the platinum chromium tin oxide PtCrSnO6 (space group P4_2nm) was studied in DFT (r2SCAN), where its distance between the nearest chromium and oxygen atoms equals 1.92 Å, its distance between the nearest platinum and oxygen atoms equals 1.98 Å and its distance between the nearest tin and oxygen atoms equals 2.04 Å.